Within DFT-PBEsol, zinc and zirconium co-doped zinc blende GaN, 12.5 at.% Zn and 12.5 at.% Zr on the cation sublattice (unstressed, disorder represented by a single Ga36Zn6Zr6N48 quasirandom cell) (remark: the same calculation in HSE06 missed its lab check) is found to have a theoretical energy band gap (counting any defect levels) of 1.43 eV.